{"formula": "dissociative electron attachment to gas-phase SiHCl₂Br yielding SiHCl₂⁻ + Br", "xc": "B2GP-PLYP-D3(BJ)//ωB97X-D3(BJ)", "remark": "not checked against measurements", "thermochemical threshold energy at 0 K [eV]": 1.67}
{"formula": "diamond cubic Si", "sg": "Fd-3m", "case": "interstitial Hf, charge 0, spin 1, about C3v symmetry, nucleus: Si with 4 Si at 2.31 to 2.36 Å, 4.83 Å from the atom with the most spin, mean of 3 alike", "xc": "r²SCAN on HSE06 geometries", "remark": "the ground state is unsure; sensitive to the k-mesh", "net spin on the atom (in its Voronoi cell) [electrons]": 0.012}
{"formula": "In-N hydrolysis step in acidic wet etching of InN (modeled by the In(OH)₂(H₂O)-NHIn(OH)₂(H₂O) cluster) with aqueous H₃O⁺", "case": "explicit solvation by 3 extra waters, 1 molar etchant, hydrolytic mechanism", "xc": "r²SCAN-D4/SMD//B3LYP-D4", "remark": "this method missed its lab check; includes the metal's uptake of water; the metal may hold too few waters; forms with a further bridge, which can be much lower, were left out", "Gibbs energy of the reactant complex relative to the separated reactants (25 °C) [kJ/mol]": -81.3, "Gibbs energy of the transition state relative to the separated reactants (In-N breaks and 2 H transfers, 25 °C) [kJ/mol]": -8.9, "Gibbs energy of the product complex relative to the separated reactants (25 °C) [kJ/mol]": -74.9}
{"formula": "amorphous InGaZnO₄ cooled from the melt at 3 K/ps", "case": "In atom (bonded to 5 O at 2.08 to 2.21 Å), pristine, quenched model 8", "xc": "r2SCAN meta-GGA", "remark": "such values missed their lab check, which had only other elements; a learned potential made the glass", "quadrupole coupling C_Q of ¹¹⁵In [MHz]": 91, "field-gradient asymmetry η": 0.07}